compound & case & theory & smallest harmonic vibrational wavenumber ν̃_min [cm⁻¹] \\
\hline
gaseous CuC10H21N2, the monomer of Cu2(C10H21N2)2 (C10H21N2 has SMILES CCC(C)N=C(C)[N-]C(C)CC) & from the crystal with space group C2/c, 2 formula units per primitive cell, an ordered model of a disordered crystal & rev-vdW-DF2 & 12 \\
gaseous Sn3(Me)6S3 & from the crystal with space group P43212, 4 formula units per primitive cell & rev-vdW-DF2 & 44 \\